r2SCAN+rVV10 run on (101)-oriented α-cristobalite SiO2 with a single-silanol surface concentration of 4.9 × 10¹⁴ cm⁻², Cl atom (bonded to Al; accepting 2 H bonds from O) of intact adsorbed AlEt2Cl, at a coverage of 0.61/nm² finished: d(Cl–Al) = 2.22 Å, shortest H-bond length H···A (accepted from O) = 2.24 Å, height relative to the topmost heavy atom of the surface before adsorption = 1.9 Å